{"compound": "SrB2", "space_group": "P6/mmm, #191", "method": "DFT (r2SCAN)", "mass density [g cm⁻³]": 4.33, "E_hull (compound itself excluded from the hull) [meV/atom]": 521, "crystal binding energy relative to isolated atoms [eV/atom]": 4.60, "DOS at EF [per eV per atom]": 0.49}
{"compound": "PtMgNa", "space_group": "F-43m, #216", "method": "DFT (r2SCAN)", "mass density [g cm⁻³]": 6.16, "crystal binding energy relative to isolated atoms [eV/atom]": 3.04, "DOS at EF [per eV per atom]": 0.475}
{"compound": "NbBeSi", "space_group": "P4/nmm", "method": "DFT (r2SCAN)", "mass density [g cm⁻³]": 5.52, "E_hull (compound itself excluded from the hull) [meV/atom]": 109, "crystal binding energy relative to isolated atoms [eV/atom]": 5.35, "DOS at EF [per eV per atom]": 0.43}
{"compound": "Mg3Pd2AuH3", "space_group": "P4/mmm", "method": "DFT (r2SCAN)", "mass density [g cm⁻³]": 7.43, "crystal binding energy relative to isolated atoms [eV/atom]": 3.02, "DOS at EF [per eV per atom]": 0.183}
{"compound": "Pt2LiB2", "space_group": "I4/mmm, #139", "method": "DFT-PBEsol", "mass density [g cm⁻³]": 12.01, "DOS at EF [per eV per atom]": 0.42}
{"compound": "Ga2TeSe2", "space_group": "Cc", "method": "r2SCAN+rVV10", "mass density [g cm⁻³]": 5.23, "E_hull (compound itself excluded from the hull) [meV/atom]": 24, "crystal binding energy relative to isolated atoms [eV/atom]": 3.37}
{"compound": "Heusler AlVFe2", "method": "DFT (r2SCAN)", "mass density [g cm⁻³]": 6.96, "E_hull (compound itself excluded from the hull) [meV/atom]": -49, "crystal binding energy relative to isolated atoms [eV/atom]": 4.66}
{"compound": "NiW2Ta3Si3", "space_group": "Amm2, #38", "method": "DFT-PBE", "mass density [g cm⁻³]": 13.00, "E_hull (compound itself excluded from the hull) [meV/atom]": 7, "crystal binding energy relative to isolated atoms [eV/atom]": 7.11, "DOS at EF [per eV per atom]": 0.47}
{"compound": "FeNi2CuO4", "space_group": "Cmmm, #65", "method": "r2SCAN+U", "mass density [g cm⁻³]": 6.56, "E_hull (compound itself excluded from the hull) [meV/atom]": 130, "DOS at EF [per eV per atom]": 0.04}
{"compound": "KGeBrCl2", "space_group": "Pnma, #62", "method": "DFT (r2SCAN)", "mass density [g cm⁻³]": 2.87, "E_hull (compound itself excluded from the hull) [meV/atom]": -5, "crystal binding energy relative to isolated atoms [eV/atom]": 3.12}
{"compound": "Li2MgIrSi", "space_group": "R3m", "method": "DFT-PBEsol", "mass density [g cm⁻³]": 6.12, "DOS at EF [per eV per atom]": 0.16}
{"compound": "HgTc2Zr3", "space_group": "P4/mmm, #123", "method": "DFT (r2SCAN)", "mass density [g cm⁻³]": 9.73, "E_hull (compound itself excluded from the hull) [meV/atom]": -14, "crystal binding energy relative to isolated atoms [eV/atom]": 5.41, "DOS at EF [per eV per atom]": 0.65}
{"compound": "Lu2TlTe6", "space_group": "I4/mmm, #139", "method": "vdW-DF-cx", "mass density [g cm⁻³]": 8.07, "E_hull (compound itself excluded from the hull) [meV/atom]": 50, "DOS at EF [per eV per atom]": 0.18}
{"compound": "orthorhombic SrSnO3", "space_group": "Pnma", "method": "r2SCAN+rVV10", "mass density [g cm⁻³]": 6.43, "E_hull (compound itself excluded from the hull) [meV/atom]": -53, "crystal binding energy relative to isolated atoms [eV/atom]": 5.36, "experiment": "density 6.434 g/cm³ (perovskite, from unit-cell volume)"}
{"compound": "Tl2SiCl6", "space_group": "Fm-3m, #225", "method": "r2SCAN+rVV10", "mass density [g cm⁻³]": 4.89, "E_hull (compound itself excluded from the hull) [meV/atom]": 33, "crystal binding energy relative to isolated atoms [eV/atom]": 3.27}
{"compound": "wurtzite MnO", "space_group": "P63mc", "method": "r2SCAN+U", "mass density [g cm⁻³]": 4.43, "experiment": "MnO (cubic, Fm-3m): density 5.37 g/cm³ (298 K)"}
{"compound": "antifluorite PdK2Cl6", "method": "r2SCAN+rVV10", "mass density [g cm⁻³]": 2.96, "E_hull (compound itself excluded from the hull) [meV/atom]": -128, "crystal binding energy relative to isolated atoms [eV/atom]": 3.04}
{"compound": "BiAuNa", "space_group": "P-6m2, #187", "method": "DFT (LDA)", "mass density [g cm⁻³]": 10.22, "DOS at EF [per eV per atom]": 0.18}
{"compound": "ZnSO4", "space_group": "Cmcm", "method": "r2SCAN+rVV10", "mass density [g cm⁻³]": 4.11, "crystal binding energy relative to isolated atoms [eV/atom]": 4.31, "experiment": "ZnSO4 (Pnma): density 3.8 g/cm³, cohesive energy 2389 kJ/mol (standard enthalpy of atomisation at 298 K)"}
{"compound": "VP2", "space_group": "C2/m, #12", "method": "r2SCAN+rVV10", "mass density [g cm⁻³]": 4.62, "E_hull (compound itself excluded from the hull) [meV/atom]": -21, "crystal binding energy relative to isolated atoms [eV/atom]": 4.70, "DOS at EF [per eV per atom]": 0.11, "experiment": "density 4.557 g/cm³ (X-ray)"}
{"compound": "Pt2Mg3Li", "space_group": "Pn-3m, #224", "method": "r2SCAN+rVV10", "mass density [g cm⁻³]": 6.73, "E_hull (compound itself excluded from the hull) [meV/atom]": 224, "crystal binding energy relative to isolated atoms [eV/atom]": 3.70, "DOS at EF [per eV per atom]": 0.26}
{"compound": "Sn2SBr2", "space_group": "P-3m1", "method": "r2SCAN+rVV10", "mass density [g cm⁻³]": 4.80, "E_hull (compound itself excluded from the hull) [meV/atom]": 84, "crystal binding energy relative to isolated atoms [eV/atom]": 3.22, "experiment": "Sn2SBr2 (hexagonal): density 5.01 g/cm³ (X-ray density)"}
{"compound": "MgB4O7", "space_group": "R-3, #148", "method": "r2SCAN+rVV10", "mass density [g cm⁻³]": 2.77, "E_hull (compound itself excluded from the hull) [meV/atom]": 26, "crystal binding energy relative to isolated atoms [eV/atom]": 6.61}
{"compound": "Hf2CBi", "space_group": "P63/mmc, #194", "method": "DFT (r2SCAN)", "mass density [g cm⁻³]": 13.23, "E_hull (compound itself excluded from the hull) [meV/atom]": 28, "crystal binding energy relative to isolated atoms [eV/atom]": 6.32, "DOS at EF [per eV per atom]": 0.41}
{"compound": "Lu2ZrSe4", "space_group": "Cmmm", "method": "r2SCAN+rVV10", "mass density [g cm⁻³]": 7.51, "E_hull (compound itself excluded from the hull) [meV/atom]": 93, "crystal binding energy relative to isolated atoms [eV/atom]": 5.57, "DOS at EF [per eV per atom]": 0.44}
{"compound": "Sr3LuAlO6", "space_group": "R-3c", "method": "DFT (r2SCAN)", "mass density [g cm⁻³]": 6.18, "E_hull (compound itself excluded from the hull) [meV/atom]": 35, "crystal binding energy relative to isolated atoms [eV/atom]": 6.04}
{"compound": "LiCs2AsO4", "space_group": "Cmc21, #36", "method": "r2SCAN+rVV10", "mass density [g cm⁻³]": 4.68, "E_hull (compound itself excluded from the hull) [meV/atom]": -12, "crystal binding energy relative to isolated atoms [eV/atom]": 4.20}
{"compound": "RbLiTlAsO4", "space_group": "Cmc21", "method": "r2SCAN+rVV10", "mass density [g cm⁻³]": 5.55, "crystal binding energy relative to isolated atoms [eV/atom]": 4.13}
{"compound": "Y(NH2)3", "space_group": "P63/m", "method": "r2SCAN+D3", "mass density [g cm⁻³]": 2.02, "E_hull (compound itself excluded from the hull) [meV/atom]": 24}
{"compound": "Ba2HOBr", "space_group": "Cmme, #67", "method": "r2SCAN+rVV10", "mass density [g cm⁻³]": 4.80, "E_hull (compound itself excluded from the hull) [meV/atom]": -1, "crystal binding energy relative to isolated atoms [eV/atom]": 4.37}
{"compound": "Ag2PdY2La", "space_group": "P4/mmm, #123", "method": "DFT-PBEsol", "mass density [g cm⁻³]": 7.63, "DOS at EF [per eV per atom]": 0.86}
{"compound": "AlIrMgLi", "space_group": "R-3m, #166", "method": "DFT (r2SCAN)", "mass density [g cm⁻³]": 7.15, "E_hull (compound itself excluded from the hull) [meV/atom]": 6, "crystal binding energy relative to isolated atoms [eV/atom]": 4.10, "DOS at EF [per eV per atom]": 0.29}